Simulation summary

## interstitial carbon impurity at the 104° asymmetrical (2 -3 5)/(-1 0 -1) boundary in NiSi (MnP prototype), rank 1 among 147 sites, lowest MLIP energy first, solute density 0.79 nm⁻²
PBEsol results
remark: not checked against measurements; may depend on the cell's size
segregation energy E_seg referenced to the lowest-energy site in bulk NiSi (negative = favorable): -1.48 eV